Calculated properties

The (101) face of InAsTe3 (space group #14) was studied in r2SCAN (remark: perhaps lowered by a distortion), where its E_surf equals 0.1 J m⁻².

Within r2SCAN, the (010) face of Y2FeCrO6 (space group #14) is found to have an E_surf of 1.5 J m⁻².

The (120) surface of Al2SiTe (space group Pna21) was studied in r2SCAN+rVV10, where its E_surf equals 0.8 J m⁻².

The (114) face of TiV2Cr (space group #71) was studied in r2SCAN, where its E_surf equals 2.4 J m⁻².

The (101) face of MgBeSe2 (space group #122) was studied in r2SCAN+rVV10, where its E_surf equals 0.8 J m⁻².

The (01-18) surface of InSbTe2 (space group R3m) was studied in r2SCAN, where its E_surf equals 0.2 J m⁻².

The (101) face of α-SrTa2O6 was studied in r2SCAN, where its E_surf equals 1.1 J m⁻².

The (110) face of BaLaMgRuO6 (space group #216) was studied in r2SCAN, where its E_surf equals 1.2 J m⁻².